Calculated properties

Ta in Im-3m, No. 229, isolated [111] nanowire with a diameter of 0.98 nm, made, 12 atoms per repeat, 300 K, current along the wire by PBEsol on rescaled r²SCAN geometries (remark: not checked against measurements; functionals differ widely on its moments) → ballistic conductance 13.1 G₀, ballistic conductance per cross-sectional area 1.36 ×10¹⁵ S/m², ratio to the bulk's ballistic conductance per area 0.753, ratio to the bulk's conductivity (at the same constant relaxation time) 0.463
thiophene adsorbed on fluorinated monoclinic HfO2(-111), with 18.3 F per nm², coverage 0.76 per nm², intact by HSE06-D3//r²SCAN+rVV10 (remark: not checked against measurements; the surface is metastable, as it has a lower form; a bond of the surface opens) → adsorption energy (negative if bound) -0.75 eV
the gas-phase abstraction SiH3CH3 + OH → SiH2CH3 + H2O by PW6B95-D3(BJ)//ωB97X-D3(BJ) → reaction enthalpy at 298 K -103.0 kJ/mol
BH2Br adsorbed on Mo(321) by RPBE//rev-vdW-DF2 (remark: the same calculation in rev-vdW-DF2 missed its lab check on binding energies; some starts fell apart, so it may be short-lived) → harmonic free energy of adsorption at 10 Pa (200 °C) -0.75 eV, harmonic free energy of adsorption at 10 Pa (300 °C) -0.49 eV, harmonic free energy of adsorption at 10 Pa (400 °C) -0.23 eV
CH3CH(CH2)CH3 adsorbed on Al-terminated θ-CuAl2(001), 1.46 nm² cell by rev-vdW-DF2 (remark: the surface itself rearranges) → mean Bader charge per adsorbate (5.5 per nm²) -0.69 e
InGaZnO4 in P2/m, Li migration by the interstitial mechanism, with its cations ordered, path: the lowest for long-range travel along one line, charge +1 by PBEsol (remark: not checked against measurements) → migration barrier 0.35 eV
amorphous In2O3, O atom (bonded to 3 In; to 4 In without the defect; 1.65 Å from the defect) at interstitial H (charge -1; as a hydroxyl; nearest metals In at 2.3 Å, In at 2.6 Å, In at 2.7 Å, In at 2.8 Å and In at 3.0 Å) by r²SCAN (remark: not checked against measurements; a learned potential made the glass; it may ionize in a larger cell; metals trap two of the electrons, and in HSE06 such forms are almost never as stable as charge +1; includes a lasting rearrangement of the glass; without the cell's charged background, about 0.2 eV higher per unit of positive charge; with the core hole its sign may differ) → initial-state O 1s binding-energy shift (relative to its element's mean in the defect-free film) -0.08 eV, initial-state O 1s binding-energy shift (relative to the same atom without the defect) -0.53 eV
gas-phase dissociation Hnacnac⁺ → nacnac + H⁺, parent molecule: N,N'-dimethyl-2,4-pentanediimine (enamine), nacnac: the neutral radical of the N,N'-dimethyl-2,4-pentanediiminato ligand by ωB97M-V//ωB97X-D3(BJ) (remark: not checked against measurements) → dissociation energy at 0 K 10.47 eV
α-quartz SiO2, Au_{i}, charge +2, spin 1/2, about C2 symmetry, nucleus: Au with 2 O at 2.04 Å, part of the defect and with the most spin by HSE06 → net spin on the atom (in its Voronoi cell) 0.605 electrons, net s spin on the atom (in its PAW sphere) 0.073 electrons, net p spin on the atom (in its PAW sphere) -0.004 electrons, net d spin on the atom (in its PAW sphere) 0.520 electrons
clean C(100)-(2×1) surface of diamond, with symmetric dimers, after uptake of 15.8 O atoms/nm², reaction H2O(g) → O(surface) + H2(g), 1.01 nm² cell by HSE06//r²SCAN+rVV10 (remark: r2SCAN+rVV10 missed its lab check on metals; a rebuilt layer, which a real surface needn't reach; r2SCAN+rVV10's magnetism here may be an artefact) → mean reaction energy (from zero up to this coverage) -0.24 eV
gas-phase dissociative ionization e⁻ + WCl5(NHMe) → WCl5⁺ + NHMe + 2 e⁻ by r²SCAN-D4//ωB97X-D3(BJ) (remark: not checked against measurements) → thermochemical threshold energy at 0 K 10.65 eV
aqueous oxidation of the Si-Si bond of SiH2(OH)-Si(GeH3)3 (a cluster model of SiGe) by HO2⁻, 3 further explicit waters, etchant at 1 mol/L, multistep oxidation by PBE0-D3(BJ)/SMD//B3LYP-D4 (remark: this method missed its lab check) → Gibbs energy barrier at 25 °C (largest rise from the reactants or any minimum reached first) 37.5 kJ/mol, log10 of the Eyring rate per bond in s⁻¹ (25 °C, 1 mol/L of etchant) 6.2